{"formula": "KMn2Cl7", "sg": "Cmmm", "xc": "DFT (r2SCAN)", "remark": "not the ground state", "volume [Å³/atom]": 26.8}
{"formula": "NaCl-type YSe", "case": "uniaxial strain ε = -0.8% along [001]", "xc": "hybrid DFT (HSE06)", "electronic density of states near the Fermi level (within about 0.2 eV) [states/eV per atom]": 0.444, "mean Fermi speed [10⁵ m/s]": 9.436, "strain energy per atom [meV/atom]": 0.911, "uniaxial normal stress (compression negative) [GPa]": -1.638}
{"formula": "SrPbNb4O12", "sg": "P2/m", "xc": "DFT-PBEsol", "remark": "doubtful", "m_h* (harmonic average over directions) [mₑ]": 2.701}
{"formula": "Pd2VMo2Se10", "sg": "P-3m1", "xc": "r²SCAN+rVV10", "remark": "doubtful: it includes the strain energy of another functional's geometry", "enthalpy of formation [eV atom⁻¹]": -0.43}
{"formula": "ReNiSn", "sg": "F-43m", "xc": "DFT-PBEsol", "magnetization M [μB/atom]": 0.76}
{"formula": "Ga3Al3N4P2", "sg": "P3m1", "case": "uniaxial strain ε = -4.5% along [11-20]", "xc": "DFT-PBEsol", "electronic density of states near the Fermi level (within about 0.4 eV) [states/eV per atom]": 0.105, "strain energy per atom [meV/atom]": 17.04, "uniaxial normal stress (compression negative) [GPa]": -9.337}
{"formula": "Ba4NiBiO8", "sg": "Cmmm", "case": "uniaxial strain ε = +3% along [001]", "xc": "DFT-PBEsol", "electronic density of states near the Fermi level (within about 0.4 eV) [states/eV per atom]": 0.289, "strain energy per atom [meV/atom]": 6.033, "uniaxial normal stress (compression negative) [GPa]": 4.167}
{"formula": "Mo4TaN4", "sg": "I4/m", "xc": "SOGGA11", "electronic density of states near the Fermi level (within about 0.2 eV) [states/eV per atom]": 0.364}